DFT results

Calculations on HfTiS2Se2 in P2/m, No. 10 with rVV10 yield a volume of 22.7 A^3/atom.

Calculations on a (0001) surface slab of Mg3YCu3 (thickness: approx. 9 Å, indexing: ordered cell) with HSE06 yield a WF of 3.63 eV.

With r2SCAN, we obtain for CsLaPbF6 in P321, No. 150 a volume of 17.2 A^3/atom.

With HSE06, we obtain for the (010) surface of Au3Ag2CuIn2 in Cm, No. 8 (7.5-Å-thick slab) a computed band gap of 0.00 eV.

With PBEsol, we obtain for the (010) surface of LiVTiSe4 in Cm, No. 8 (5.2-Å-thick slab) a N(E) within ~0.2 eV of E_F of 0.268 states/eV per atom, a spin polarization around the Fermi energy of 52.95 % and a highest spin moment of any atom of 1.379 Bohr magnetons.

Calculations on the (001) surface of Ti2VO6 in Pnnm, No. 58 (12.4-Å-thick slab) with CHGNet 0.3.0 (machine-learned potential) yield a surface energy per unit area of 1.16 J/m2.

With r²SCAN+SOC, we obtain for neutral antisite Au on the Ag sublattice (Au_{Ag}) (site 1 of 3) in Au4Ag3Bi in Pmma, No. 51 (calculated in a cell of 32 atoms) (remark: doubtful) a N(E) within ~0.4 eV of E_F of 0.277 states/eV per atom.

With r2SCAN, we obtain for the (010) surface of ZnWO4 in P21/c (4.7 Å film) an ionisation energy of 7.51 eV.